Computed values

Formula & Space group & Functional & Result & lab value \\
\hline
Ca$_{2}$Na$_{3}$S$_{6}$Ta & No. 12 & r²SCAN shifted to the HSE06 gap & refractive index in the long-wavelength limit 2.37; optical permittivity ε$_{opt}$ 5.64; index of refraction at 589 nm 2.64; birefringence in the long-wavelength limit 0.084; birefringence at 589 nm 0.132; E$_{onset}$ (direct absorption, α = 1/μm) 2.71 eV & - \\
fenaksite (FeKNaO$_{10}$Si$_{4}$) & - & r²SCAN+U shifted to the HSE06 gap & refractive index in the long-wavelength limit 1.57; optical permittivity ε$_{opt}$ 2.46; index of refraction at 589 nm 1.58; birefringence in the long-wavelength limit 0.013; birefringence at 589 nm 0.014; Abbe coefficient 57 & refractive index 1.56 (fenaksite, at 589 nm, middle principal value, natural sample) \\
ordered Ba$_{0.75}$Sr$_{0.25}$Po & No. 65 & r²SCAN+rVV10 shifted to the HSE06 gap & refractive index in the long-wavelength limit 2.48; optical permittivity ε$_{opt}$ 6.14; index of refraction at 589 nm 2.77; birefringence in the long-wavelength limit 0.002; birefringence at 589 nm 0.004; E$_{onset}$ (direct absorption, α = 1/μm) 2.55 eV & - \\
Ba$_{3}$O$_{9}$PaPu$_{2}$ & No. 12 & r²SCAN shifted to the HSE06 gap & refractive index in the long-wavelength limit 2.62; optical permittivity ε$_{opt}$ 6.88; index of refraction at 589 nm 2.36; birefringence in the long-wavelength limit 1.279; birefringence at 589 nm 0.508; E$_{onset}$ (direct absorption, α = 1/μm) 0.92 eV & - \\
AgCl$_{6}$ThTl & No. 163 & r²SCAN+rVV10 shifted to the HSE06 gap & refractive index in the long-wavelength limit 1.79; optical permittivity ε$_{opt}$ 3.22; index of refraction at 589 nm 1.83; birefringence in the long-wavelength limit 0.004; birefringence at 589 nm 0.004; Abbe coefficient 33 & - \\
O$_{4}$PbTi & No. 109 & r²SCAN shifted to the HSE06 gap & refractive index in the long-wavelength limit 2.40; optical permittivity ε$_{opt}$ 5.77; index of refraction at 589 nm 2.54; birefringence in the long-wavelength limit 0.203; birefringence at 589 nm 0.218; E$_{onset}$ (direct absorption, α = 1/μm) 3.05 eV & - \\
N$_{4}$Tb$_{3}$Y & No. 65 & r²SCAN shifted to the HSE06 gap & refractive index in the long-wavelength limit 3.12; optical permittivity ε$_{opt}$ 9.74; index of refraction at 589 nm 2.89; birefringence in the long-wavelength limit 0.003; birefringence at 589 nm 0.004; E$_{onset}$ (direct absorption, α = 1/μm) 1.14 eV & - \\
Ba$_{2}$Hf$_{3}$Se$_{8}$ & No. 12 & r²SCAN+rVV10 shifted to the HSE06 gap & refractive index in the long-wavelength limit 2.61; optical permittivity ε$_{opt}$ 6.79; index of refraction at 589 nm 3.01; birefringence in the long-wavelength limit 0.138; birefringence at 589 nm 0.447; E$_{onset}$ (direct absorption, α = 1/μm) 2.16 eV & - \\
Zn7Sb2O12 & C2/c & r²SCAN shifted to the HSE06 gap & refractive index in the long-wavelength limit 1.93; optical permittivity ε$_{opt}$ 3.73; index of refraction at 589 nm 1.97; birefringence in the long-wavelength limit 0.031; birefringence at 589 nm 0.033; E$_{onset}$ (direct absorption, α = 1/μm) 3.56 eV & - \\
GaInO$_{5}$Sn & No. 10 & r²SCAN shifted to the HSE06 gap & refractive index in the long-wavelength limit 1.87; optical permittivity ε$_{opt}$ 3.51; index of refraction at 589 nm 1.91; birefringence in the long-wavelength limit 0.059; birefringence at 589 nm 0.057; Abbe coefficient 30 & - \\
BiBr$_{6}$Fr$_{2}$Li & No. 225 & r²SCAN shifted to the HSE06 gap with spin–orbit coupling & refractive index in the long-wavelength limit 2.05; optical permittivity ε$_{opt}$ 4.19; index of refraction at 589 nm 2.18; Abbe coefficient 8.7; E$_{onset}$ (direct absorption, α = 1/μm) 3.12 eV; calculated onset energy in excess of the band gap E$_{g}$ 0.38 eV & - \\
C$_{10}$H$_{4}$I$_{2}$ & No. 14 & r²SCAN+rVV10 shifted to the HSE06 gap & refractive index in the long-wavelength limit 2.05; optical permittivity ε$_{opt}$ 4.19; index of refraction at 589 nm 2.19; birefringence in the long-wavelength limit 0.581; birefringence at 589 nm 0.744; Abbe coefficient 8.6 & - \\
FI$_{2}$La$_{2}$N & No. 72 & r²SCAN+rVV10 shifted to the HSE06 gap & refractive index in the long-wavelength limit 2.19; optical permittivity ε$_{opt}$ 4.79; index of refraction at 589 nm 2.27; birefringence in the long-wavelength limit 0.090; birefringence at 589 nm 0.100; Abbe coefficient 20 & - \\
MgMnO$_{12}$V$_{4}$ & No. 5 & r²SCAN+U shifted to the HSE06 gap & refractive index in the long-wavelength limit 2.08; optical permittivity ε$_{opt}$ 4.32; index of refraction at 589 nm 2.18; birefringence in the long-wavelength limit 0.200; birefringence at 589 nm 0.241; Abbe coefficient 13 & - \\
Br$_{2}$CeS$_{2}$Tl$_{2}$ & No. 139 & r²SCAN+rVV10 shifted to the HSE06 gap & refractive index in the long-wavelength limit 2.44; optical permittivity ε$_{opt}$ 5.94; index of refraction at 589 nm 2.69; birefringence in the long-wavelength limit 0.184; birefringence at 589 nm 0.055; E$_{onset}$ (direct absorption, α = 1/μm) 1.68 eV & - \\
H$_{8}$Na$_{6}$V & No. 225 & r²SCAN shifted to the HSE06 gap & refractive index in the long-wavelength limit 1.64; optical permittivity ε$_{opt}$ 2.70; index of refraction at 589 nm 1.68; Abbe coefficient 23; E$_{onset}$ (direct absorption, α = 1/μm) 3.96 eV; calculated onset energy in excess of the band gap E$_{g}$ 0.67 eV & - \\
ordered LiI$_{0.5}$Br$_{0.5}$ & No. 156 & r²SCAN+rVV10 shifted to the HSE06 gap & refractive index in the long-wavelength limit 1.75; optical permittivity ε$_{opt}$ 3.07; index of refraction at 589 nm 1.79; birefringence in the long-wavelength limit 0.007; birefringence at 589 nm 0.008; Abbe coefficient 32 & - \\
Na4Cr3VSe8 & R-3m & r²SCAN shifted to the HSE06 gap & refractive index in the long-wavelength limit 2.84; optical permittivity ε$_{opt}$ 8.06; index of refraction at 589 nm 3.02; birefringence in the long-wavelength limit 0.511; birefringence at 589 nm 0.434; E$_{onset}$ (direct absorption, α = 1/μm) 1.19 eV & - \\
FLaO$_{4}$W & No. 12 & r²SCAN shifted to the HSE06 gap & refractive index in the long-wavelength limit 1.75; optical permittivity ε$_{opt}$ 3.06; index of refraction at 589 nm 1.78; birefringence in the long-wavelength limit 0.061; birefringence at 589 nm 0.065; Abbe coefficient 40 & - \\
Ac2NTeF & I-4m2 & r²SCAN+rVV10 shifted to the HSE06 gap & refractive index in the long-wavelength limit 2.53; optical permittivity ε$_{opt}$ 6.38; index of refraction at 589 nm 2.71; birefringence in the long-wavelength limit 0.058; birefringence at 589 nm 0.105; E$_{onset}$ (direct absorption, α = 1/μm) 2.76 eV & - \\
ullmannite-type BiIrS & - & r²SCAN shifted to the HSE06 gap & refractive index in the long-wavelength limit 4.14; optical permittivity ε$_{opt}$ 17.2; index of refraction at 589 nm 6.05; E$_{onset}$ (direct absorption, α = 1/μm) 1.76 eV; calculated onset energy in excess of the band gap E$_{g}$ 0.36 eV; E$_{onset}$ (direct absorption, α = 10/μm) 1.85 eV & - \\
Ti2ON2 & P1 & r²SCAN shifted to the HSE06 gap & refractive index in the long-wavelength limit 3.01; optical permittivity ε$_{opt}$ 9.04; index of refraction at 589 nm 3.34; birefringence in the long-wavelength limit 0.086; birefringence at 589 nm 0.140; E$_{onset}$ (direct absorption, α = 1/μm) 2.47 eV & - \\
FeSnF$_{6}$·6H$_{2}$O & No. 148 & r²SCAN+U+rVV10 shifted to the HSE06 gap & refractive index in the long-wavelength limit 1.42; optical permittivity ε$_{opt}$ 2.03; index of refraction at 589 nm 1.43; birefringence in the long-wavelength limit 0.030; birefringence at 589 nm 0.031; E$_{onset}$ (direct absorption, α = 1/μm) 5.81 eV & - \\
C4H5AgN4O3 & #4 & r²SCAN+rVV10 shifted to the HSE06 gap & refractive index in the long-wavelength limit 1.84; optical permittivity ε$_{opt}$ 3.37; index of refraction at 589 nm 1.89; birefringence in the long-wavelength limit 0.352; birefringence at 589 nm 0.400; Abbe coefficient 18 & - \\